Simulation summary

- GaAlAsSb [Cm], (010) surface, 5.3 Å film: LDA WF 4.60 eV
- ZrNb3CN3 [P3m1], (11-20) surface, 4.6 Å film: r2SCAN+SOC WF 3.87 eV
- Mo2SSe2Te, As substituting for Se (site 2 of 2) in a sheet, 1 in 12: r2SCAN+D3(BJ)-ATM (remark: doubtful) WF 4.96 eV
- Cu₂Pd₅Hf (100) [No. 139], 8.0 Å slab: r2SCAN WF 4.52 eV